PBE+D3 run on ordered AlTe₀.₅Se₀.₅ [R3m, rhombohedral] finished: ΔHf = -0.53 eV atom⁻¹
SCAN run on Ti₂PbSnO₆ [P4mm, tetragonal] (remark: doubtful: it includes the strain energy of another functional's geometry) finished: ΔHf = -2.55 eV atom⁻¹
r2SCAN run on AgCuNi₂ [F-43m, cubic] finished: ΔHf = 0.27 eV atom⁻¹
RPBE run on CoPdGeSi [Pm, monoclinic] (remark: doubtful: it includes the strain energy of another functional's geometry) finished: ΔHf = -0.36 eV atom⁻¹
MACE-MPA-0 (machine-learned potential) run on In₂MgSiO₆ [P-6m2, hexagonal] (remark: doubtful: it includes the strain energy of another functional's geometry) finished: ΔHf = -2.06 eV atom⁻¹
SevenNet-l3i5 (machine-learned potential) run on NbTi₇N₈ [C2/m, monoclinic] finished: ΔHf = -1.67 eV atom⁻¹
SevenNet-l3i5 (machine-learned potential) run on NbAlBa₃O₇ [I4mm, tetragonal] finished: ΔHf = -2.79 eV atom⁻¹
PBE+D3(BJ) run on Pt3S2Se4 [C2/m] finished: ΔHf = -0.40 eV atom⁻¹
LDA run on ordered Zr₀.₃₇₅Ti₀.₆₂₅Si [Pmm2, orthorhombic] (remark: doubtful: it includes the strain energy of another functional's geometry) finished: ΔHf = -0.59 eV atom⁻¹
PBEsol run on TiSr₂N₂Cl₂ [I4/mmm, tetragonal] finished: ΔHf = -1.77 eV atom⁻¹
PBE+U run on Ni₁₂Pt₄La₃Eu₄ [I-42m, tetragonal] finished: ΔHf = -0.41 eV atom⁻¹
PBE run on YNbO4 [Cmmm] finished: ΔHf = -3.06 eV atom⁻¹
r2SCAN run on TaNbSb2 [Imm2] finished: ΔHf = -0.11 eV atom⁻¹
PBE run on Hg₂Ni₉Lu [P4/mbm, tetragonal] finished: ΔHf = -0.09 eV atom⁻¹
r²SCAN+D3(BJ) run on In₃SbTe₆ [R3m, rhombohedral] finished: ΔHf = -0.32 eV atom⁻¹
PBE+D3(BJ) run on In₄TeSeS₂ [P3m1, trigonal] finished: ΔHf = -0.45 eV atom⁻¹